1. Mg3Zr4Al in P4/mmm: r2SCAN c$_{33}$ 93.80 GPa, c$_{44}$ 66.70 GPa, ν$_{H}$ 0.337
2. hexagonal Ti$_{2}$N$_{2}$Se in P6$_{3}$/mmc, on the lattice of Hf2N2Se: r2SCAN c$_{33}$ 107.4 GPa, c$_{44}$ 24.91 GPa, ν$_{H}$ 0.298, speed of sound (longitudinal, polycrystalline) 4.927 km/s, S-wave velocity of the polycrystalline material 2.643 km/s, Debye characteristic temperature from elastic data 357.7 K
3. rhombohedral RbIF$_{6}$ in R$\bar{3}$m: PBEsol c$_{33}$ 25.58 GPa, c$_{44}$ 4.47 GPa, median energy of optical excitations 7.766 eV, ν$_{H}$ 0.305, speed of sound (longitudinal, polycrystalline) 2.506 km/s, S-wave velocity of the polycrystalline material 1.327 km/s
4. tetragonal Nb$_{5}$Co$_{2}$ in I4/mmm: r2SCAN c$_{33}$ 276.1 GPa, c$_{44}$ 18.16 GPa, ν$_{H}$ 0.418, speed of sound (longitudinal, polycrystalline) 5.161 km/s, S-wave velocity of the polycrystalline material 1.936 km/s, Debye characteristic temperature from elastic data 260.7 K
5. tetragonal Pd$_{5}$Ag$_{2}$Se in I4mm, on the lattice of Pd5Ag2Te: PBEsol c$_{33}$ 178.1 GPa, c$_{44}$ 34.18 GPa, ν$_{H}$ 0.414
6. Ag2IrBr6 in R-3: rVV10 c$_{33}$ 30.08 GPa, c$_{44}$ 8.49 GPa, ν$_{H}$ 0.337
7. LaIr2Sn2 in I4/mmm: r2SCAN c$_{33}$ 188.7 GPa, c$_{44}$ 58.09 GPa, ν$_{H}$ 0.302, speed of sound (longitudinal, polycrystalline) 4.145 km/s, S-wave velocity of the polycrystalline material 2.207 km/s, Debye characteristic temperature from elastic data 261.6 K
8. Cs2MgSnTe4 in I-42m: r2SCAN c$_{33}$ 47.64 GPa, c$_{44}$ 8.54 GPa, ν$_{H}$ 0.258, speed of sound (longitudinal, polycrystalline) 2.469 km/s, S-wave velocity of the polycrystalline material 1.410 km/s, Debye characteristic temperature from elastic data 136.0 K
9. Pt5Ag in P-62m: r2SCAN c$_{33}$ 323.2 GPa, c$_{44}$ 33.67 GPa, ν$_{H}$ 0.399, speed of sound (longitudinal, polycrystalline) 3.867 km/s, S-wave velocity of the polycrystalline material 1.587 km/s, Debye characteristic temperature from elastic data 213.8 K
10. CsZnInCl6 in P312: r2SCAN c$_{33}$ 22.55 GPa, c$_{44}$ 6.70 GPa, ν$_{H}$ 0.329, speed of sound (longitudinal, polycrystalline) 3.110 km/s, S-wave velocity of the polycrystalline material 1.571 km/s, Debye characteristic temperature from elastic data 165.6 K
11. tetragonal Pt$_{5}$AlGe in P4/mmm: HSE06 c$_{33}$ 316.1 GPa, c$_{44}$ 102.6 GPa, ν$_{H}$ 0.322, speed of sound (longitudinal, polycrystalline) 4.581 km/s, S-wave velocity of the polycrystalline material 2.348 km/s, Debye characteristic temperature from elastic data 314.5 K
12. tetragonal Fr$_{2}$PdH$_{4}$ in I4/mmm: PBEsol c$_{33}$ 25.58 GPa, c$_{44}$ 5.49 GPa, ν$_{H}$ 0.332, speed of sound (longitudinal, polycrystalline) 1.883 km/s, S-wave velocity of the polycrystalline material 0.945 km/s, Debye characteristic temperature from elastic data 108.3 K